platinum digermanide in Pnnm by r2SCAN+D3(BJ)+SOC => mean density of states in a window of roughly ±0.2 eV centred on EF 0.330 states/eV per atom
Ag2CuSSe3Si in Cm by BEEF-vdW => mean density of states in a window of roughly ±0.2 eV centred on EF 0.712 states/eV per atom
Hf3P4V in P3m1 by LDA => mean density of states in a window of roughly ±0.2 eV centred on EF 0.561 states/eV per atom
Au2SrYZn2 in P-3m1 by BEEF-vdW => mean density of states in a window of roughly ±0.2 eV centred on EF 0.692 states/eV per atom
ScTaY in I4mm by r²SCAN => mean density of states in a window of roughly ±0.2 eV centred on EF 1.057 states/eV per atom, mean Fermi velocity ⟨vF⟩ 2.708 10⁵ m/s, Drude ħω_p (rms average over x, y and z) 3.250 eV, ab-plane unscreened plasma frequency 3.396 eV, ωp ∥ c 2.937 eV, (ρλ)_avg over directions 16.10 10⁻¹⁶ Ω m²
TaZrWMo in P4mm by r²SCAN => mean density of states in a window of roughly ±0.2 eV centred on EF 1.169 states/eV per atom, mean Fermi velocity ⟨vF⟩ 4.820 10⁵ m/s, Drude ħω_p (rms average over x, y and z) 7.363 eV, ab-plane unscreened plasma frequency 7.504 eV, ωp ∥ c 7.074 eV, (ρλ)_avg over directions 5.457 10⁻¹⁶ Ω m²
CGeSi in P3m1, at 6 GPa by HSE12s => mean density of states in a window of roughly ±0.2 eV centred on EF 0.150 states/eV per atom
AlCu4Mg in F-43m, on the lattice of MgCu4In by HSE06 => mean density of states in a window of roughly ±0.2 eV centred on EF 0.408 states/eV per atom